Mg adatom at a close-packed Cu(100) step
functional: r2SCAN+rVV10
adsorption energy difference between the foot of the step and the terrace (step minus terrace, negative if the step is favored): -0.480 eV